Task: estimate the DFT (PBE) result for NbVC2 (P4/mmm, no. 123) (using the TaNbC2 cell parameters).
Answer: average DOS within approximately ±0.2 eV of the Fermi level 0.601 states/eV per atom, mean magnitude of the group velocity on the Fermi surface 4.478 10⁵ m/s, G_Hill 159.1 GPa, Hill-averaged Young's modulus 376.4 GPa, stiffness matrix element C11 413.3 GPa and stiffness matrix element C12 98.67 GPa

Q: What does DFT (PBEsol) give for VFe3N (P4/mmm) (remark: doubtful)?
A: The average DOS within approximately ±0.2 eV of the Fermi level is 0.954 states/eV per atom, the spin polarization P close to the Fermi level is -8.36 % and the maximum spin magnetic moment on a single atom is 2.228 Bohr magnetons.

Task: estimate the SCAN result for InLi2Sb (P4/mmm, no. 123) (+1.6% (001) biaxial strain).
Answer: average DOS within approximately ±0.2 eV of the Fermi level 0.277 states/eV per atom

Q: What does PBE+D3(BJ) give for NbPBr (P-6m2, no. 187)?
A: The average DOS within approximately ±0.2 eV of the Fermi level is 0.451 states/eV per atom.

Task: estimate the DFT (LDA) result for RePbS2Se2 (P3m1, no. 156) (at p = 1.5 GPa).
Answer: average DOS within approximately ±0.2 eV of the Fermi level 0.847 states/eV per atom

Q: What does DFT (PBE) give for Ni3Pd2Co3 (Pm, no. 6) ((001) biaxial strain, ε_∥ = +2%, ε_⊥ = 0)?
A: The average DOS within approximately ±0.2 eV of the Fermi level is 1.343 states/eV per atom, the spin polarization P close to the Fermi level is -77.08 %, the maximum spin magnetic moment on a single atom is 1.892 Bohr magnetons, the energy relative to the unstrained structure is 12.10 meV/atom and the avg. in-plane stress (+ = tension) is 7.732 GPa.

Task: estimate the DFT (PBE) result for NbVO4 (I-4m2, no. 119).
Answer: average DOS within approximately ±0.2 eV of the Fermi level 0.543 states/eV per atom, spin polarization P close to the Fermi level 89.31 % and maximum spin magnetic moment on a single atom 1.518 Bohr magnetons

Q: What does revTPSS give for ordered MnHg0.5Cd0.5 (Fm-3m, no. 225)?
A: The average DOS within approximately ±0.2 eV of the Fermi level is 0.529 states/eV per atom, the mean magnitude of the group velocity on the Fermi surface is 4.593 10⁵ m/s and the maximum spin magnetic moment on a single atom is 3.828 Bohr magnetons.

Q: What does DFT (PBE) give for HfZrTi2N4 (Cmmm) (+3% biaxial strain in the (001) plane)?
A: The average DOS within approximately ±0.2 eV of the Fermi level is 0.470 states/eV per atom, the energy relative to the unstrained structure is 30.19 meV/atom and the avg. in-plane stress (+ = tension) is 14.27 GPa.

Task: estimate the DFT (PBEsol) result for TaZrYLu (Pmm2, no. 25) (at p = 8 GPa).
Answer: average DOS within approximately ±0.2 eV of the Fermi level 0.856 states/eV per atom and mean magnitude of the group velocity on the Fermi surface 2.980 10⁵ m/s

Task: estimate the DFT (r2SCAN) result for PdPt2TiSi4 (Pm, no. 6) ((001) biaxial strain, ε_∥ = -4.5%, ε_⊥ = 0).
Answer: average DOS within approximately ±0.2 eV of the Fermi level 0.488 states/eV per atom, energy relative to the unstrained structure 81.49 meV/atom and avg. in-plane stress (+ = tension) -21.21 GPa

Q: What does DFT (PBE) give for Nb3Hf4 (Imm2, no. 44)?
A: The average DOS within approximately ±0.2 eV of the Fermi level is 1.420 states/eV per atom.

Task: estimate the DFT (PBE) result for Mg2B (P42/mnm).
Answer: average DOS within approximately ±0.2 eV of the Fermi level 0.359 states/eV per atom

Q: What does DFT (PBEsol) give for WTiSe2Te2 (P-6m2)?
A: The average DOS within approximately ±0.2 eV of the Fermi level is 0.435 states/eV per atom.

Task: estimate the DFT (PBE) result for Sc2C (P-3m1).
Answer: average DOS within approximately ±0.2 eV of the Fermi level 0.899 states/eV per atom and mean magnitude of the group velocity on the Fermi surface 2.100 10⁵ m/s

Q: What does DFT (PBE) give for ordered Si0.5Ge0.125Sn0.375 (Cm, no. 8) (+1.2% (001) biaxial strain)?
A: The average DOS within approximately ±0.2 eV of the Fermi level is 0.033 states/eV per atom, the energy relative to the unstrained structure is 2.335 meV/atom and the avg. in-plane stress (+ = tension) is 1.186 GPa.

Q: What does DFT (PBEsol) give for Pt3Ta (Pmmn, no. 59)?
A: The average DOS within approximately ±0.2 eV of the Fermi level is 0.554 states/eV per atom.

Task: estimate the RPBE result for TiHfNbN3 (P3m1) (on the lattice of TiTaNbN3).
Answer: average DOS within approximately ±0.2 eV of the Fermi level 0.381 states/eV per atom

Q: What does DFT (PBE) give for Mo2TiHfSi4 (Pm, no. 6) (remark: doubtful)?
A: The average DOS within approximately ±0.2 eV of the Fermi level is 0.329 states/eV per atom.

Q: What does DFT (PBEsol) give for D022 tantalum trialuminide?
A: The average DOS within approximately ±0.2 eV of the Fermi level is 0.157 states/eV per atom and the mean magnitude of the group velocity on the Fermi surface is 3.429 10⁵ m/s.

Task: estimate the DFT (PBEsol) result for NbRuN2 (P3m1, no. 156).
Answer: average DOS within approximately ±0.2 eV of the Fermi level 0.398 states/eV per atom and mean magnitude of the group velocity on the Fermi surface 5.270 10⁵ m/s

Q: What does WC+SOC give for B2 rhodium aluminide?
A: The average DOS within approximately ±0.2 eV of the Fermi level is 0.245 states/eV per atom.

Q: What does vdW-DF-cx give for IrRu3 (P-3m1, no. 164) (+2% (11-20) biaxial strain)?
A: The average DOS within approximately ±0.2 eV of the Fermi level is 0.895 states/eV per atom.

Task: estimate the DFT (LDA) result for CaIrO3 (I4/mcm).
Answer: average DOS within approximately ±0.2 eV of the Fermi level 0.489 states/eV per atom

Q: What does DFT (PBEsol) give for WFe7 (Im-3m, no. 229)?
A: The average DOS within approximately ±0.2 eV of the Fermi level is 0.599 states/eV per atom, the spin polarization P close to the Fermi level is 6.64 % and the maximum spin magnetic moment on a single atom is 2.410 Bohr magnetons.

Q: What does PBE+D3(BJ) give for ReMoSe4 (P-6m2, no. 187)?
A: The average DOS within approximately ±0.2 eV of the Fermi level is 0.559 states/eV per atom, the spin polarization P close to the Fermi level is 6.31 % and the maximum spin magnetic moment on a single atom is 0.195 Bohr magnetons.

Task: estimate the rSCAN result for WSi (P-6m2).
Answer: average DOS within approximately ±0.2 eV of the Fermi level 0.312 states/eV per atom and mean magnitude of the group velocity on the Fermi surface 5.001 10⁵ m/s

Task: estimate the rSCAN result for Zn3Ge2 (P4/mbm, no. 127) (at p = 8 GPa).
Answer: average DOS within approximately ±0.2 eV of the Fermi level 0.332 states/eV per atom

Q: What does LAK give for SnSeTe (P63mc, no. 186) (at p = 0.5 GPa)?
A: The average DOS within approximately ±0.2 eV of the Fermi level is 0.497 states/eV per atom.

Q: What does SCAN give for manganese telluride (MnTe) (P63/mmc, no. 194) (remark: not the ground state; doubtful: it relaxed to a cell whose proportions differ from the given one's by over 8%)?
A: The average DOS within approximately ±0.2 eV of the Fermi level is 0.247 states/eV per atom, the mean magnitude of the group velocity on the Fermi surface is 3.757 10⁵ m/s, the spin polarization P close to the Fermi level is 3.98 % and the maximum spin magnetic moment on a single atom is 4.448 Bohr magnetons.
Experimentally, MnTe (NiAs type, P63/mmc) has an ordered moment of 5 μB (for Mn).

Task: estimate the DFT (PBE) result for Al2CuAg2 (I4/mmm, no. 139).
Answer: average DOS within approximately ±0.2 eV of the Fermi level 0.194 states/eV per atom

Q: What does DFT (PBE) give for ordered HgS0.5Se0.5 (R-3m, no. 166)?
A: The average DOS within approximately ±0.2 eV of the Fermi level is 0.486 states/eV per atom, the mean magnitude of the group velocity on the Fermi surface is 5.387 10⁵ m/s, the G_Hill is 16.75 GPa, the Hill-averaged Young's modulus is 46.06 GPa, the stiffness matrix element C11 is 85.92 GPa and the stiffness matrix element C12 is 50.70 GPa.